Simulation summary

chalcopyrite CuBSe$_2$, (110) surface by r2SCAN+rVV10 → semilocal ionization energy 4.90 eV, CBM depth below vacuum (semi-local functional) 3.25 eV
Ca$_3$Mg$_2$Ru$_2$Si$_2$ (I4/mmm, tetragonal) by a learned potential, on slabs that it relaxed and DFT didn't → average surface energy of the equilibrium crystal shape from slabs relaxed with a machine-learned potential rather than DFT 1.05 J/m2, surface area share of the dominant form in the equilibrium morphology (slabs relaxed by ML potential, not DFT) 30 %, flatness of the Wulff polyhedron based on surface slabs relaxed only with a machine-learned force field 1.73, equilibrium morphology elongation (slabs optimised with an ML potential, not with DFT) 1, Wulff particle sphericity Ψ (surface slabs relaxed by a machine-learning force field, not DFT) 0.92
Li$_3$Ag$_2$Sc$_3$In$_2$O$_{10}$ (P$\bar{3}$m1, trigonal) by r2SCAN → volume 12 Å³ per atom
Zn12InHfTi4O7N11 (Pc) by r2SCAN → magnetic moment per atom 0.0 μB per atom
Hf$_2$Ta$_3$Si$_4$ (Pnma, orthorhombic) by r2SCAN → mean energy for a set of vacant lattice sites 1.71 eV
Co$_{16}$Al$_{14}$SiB (Cm, monoclinic) by r2SCAN → bulk modulus K 190 GPa
LaHf$_2$NbN$_4$ (R$\bar{3}$m, rhombohedral) by r2SCAN → volume 13 Å³ per atom
K$_2$Sc$_8$S$_9$ (P6$_3$/mmc, hexagonal) by r2SCAN+rVV10 → volume 20 Å³ per atom
purple plague (gold dialuminide) (Fm$\bar{3}$m, cubic), (111) surface by PBEsol → surface energy γ 1.2 J/m2
Al$_7$TiV$_7$BO$_{28}$ (P1, triclinic) by HSE06 → volume 11 Å³ per atom
Hf4Zr2Sn3N4 (P-6m2) by r2SCAN → modulus of rigidity (G) 83 GPa, E 211 GPa
CeThO$_4$ (I4$_1$/amd, tetragonal) by HSE06 → computed smallest direct band-gap energy E$_g$,dir 3.52 eV